{"formula": "RhF6 adsorbed on Si-terminated MnP-type RhSi(011) (axes b < a < c) precovered with 10.1 F per nm²", "case": "1.58 nm² cell", "xc": "rev-vdW-DF2", "remark": "the surface itself rearranges; it may split as it lands; the layer has a lower arrangement that the search missed; may include a further rebuilding of the surface", "shortest bond from adsorbate F to surface Si [Å]": 1.69, "shortest bond from adsorbate F to surface Rh [Å]": 2.20, "longest Rh-F bond length within the adsorbate [Å]": 2.17}